compound  symmetry  case  theory  remark  result
Al3Ru2  I4/mmm  vacancy-mediated migration of Na, on Ru's site, paired with a vacancy of Ru  RPBE on r2SCAN geometries  not checked against measurements; an upper bound; activation energies built on it missed their lab check  migration barrier (within the (001) plane) 3.17 eV; upper bound on the migration barrier (in all three dimensions) 6.22 eV; top of the highest hop in which the guest moves (above the lowest guest-vacancy pair) 1.57 eV
tungsten mononitride  Pm-3m  Sc interstitial migration  optB86b-vdW on r2SCAN geometries  not checked against measurements; a structure wasn't relaxed in its final electronic state; a lower path may be missing  migration barrier (in all three dimensions) 7.22 eV; solution energy at the highest saddle (against bulk Sc) 4.45 eV
nickel monoaluminide  Pm-3m  vacancy-mediated migration of Si, starting from Si on Ni's site and a vacancy of Ni, whose lowest pair has Si moved to Al's site  optB86b-vdW on r2SCAN geometries  not checked against measurements; an upper bound; activation energies built on it missed their lab check  migration barrier (in all three dimensions) 1.94 eV; top of the highest hop in which the guest moves (above the lowest guest-vacancy pair) 0.95 eV
W  Pm-3n  Cd migration by the vacancy mechanism, on W's site, paired with a vacancy of W  optB86b-vdW on r2SCAN geometries  not checked against measurements  migration barrier (in all three dimensions) 3.05 eV; top of the highest hop in which the guest moves (above the lowest guest-vacancy pair) 1.48 eV; solute-vacancy binding energy (positive if they attract) 0.59 eV
trimolybdenum silicide  Pm-3n  vacancy-mediated migration of Co, on Mo's site, paired with a vacancy of Mo  PBEsol on r2SCAN geometries  not checked against measurements; an upper bound; activation energies built on it missed their lab check  migration barrier (in all three dimensions) 2.09 eV; top of the highest hop in which the guest moves (above the lowest guest-vacancy pair) 1.28 eV
vanadium mononitride  P-6m2  Rh interstitial migration  optB86b-vdW on r2SCAN geometries  not checked against measurements  migration barrier (in all three dimensions) 0.88 eV; solution energy at the highest saddle (against bulk Rh) 13.09 eV
bixbyite scandium(III) oxide  -  W interstitial migration, path: the lowest for long-range travel, charge +2  DFT-PBEsol  not checked against measurements  migration barrier 2.82 eV; migration volume (positive if pressure raises the barrier) -2.7 Å³
molybdenum monophosphide  P-6m2  vacancy-mediated migration of Ag, on P's site, paired with a vacancy of P  PBEsol on r2SCAN geometries  not checked against measurements; activation energies built on it missed their lab check  migration barrier (within the (001) plane) 1.78 eV; upper bound on the migration barrier (in all three dimensions) 4.50 eV; top of the highest hop in which the guest moves (above the lowest guest-vacancy pair) 1.56 eV
tantalum diboride  P6/mmm  vacancy-mediated migration of Mg, on Ta's site, paired with a vacancy of Ta  RPBE on r2SCAN geometries  not checked against measurements; a structure wasn't relaxed in its final electronic state; activation energies built on it missed their lab check  migration barrier (within the (001) plane) 6.22 eV; upper bound on the migration barrier (in all three dimensions) 8.18 eV; top of the highest hop in which the guest moves (above the lowest guest-vacancy pair) 2.81 eV
diffusion of the interstitial F along the (114)[1-10] symmetric tilt grain boundary in C11b MoSi2  -  -  DFT-PBEsol  not checked against measurements; some host atoms leave their sites in the lowest form  migration barrier (along [1-10]) 1.83 eV; migration barrier (along [22-1]) 1.83 eV; migration barrier in the easiest direction minus the bulk's 1.59 eV; migration barrier in the easiest direction minus the bulk's, plus the segregation energy -1.67 eV
RuTi  Pm-3m  vacancy-mediated migration of Ag, on Ti's site, paired with a vacancy of Ti  RPBE on r2SCAN geometries  not checked against measurements; an upper bound; activation energies built on it missed their lab check  migration barrier (in all three dimensions) 2.37 eV; top of the highest hop in which the guest moves (above the lowest guest-vacancy pair) 2.13 eV
NbSi2  P6222  Cd migration by the interstitial mechanism  DFT-r2SCAN  not checked against measurements  migration barrier (along [001]) 1.23 eV; migration barrier (in all three dimensions) 1.26 eV; solution energy at the highest saddle (against bulk Cd) 6.52 eV